Computed values

formula, space group, functional, remark, density of states within about 0.2 eV of the Fermi level [states/eV per atom]
VCr₂MoN₄, "Pmm2, no. 25", PW91, -, 0.531
GePbCSn, P3m1, r2SCAN, doubtful, 0.211
cubic perovskite PbMoO3, Pm-3m, PBE, -, 0.430
ZrTiWN3, P3m1, rSCAN, -, 0.443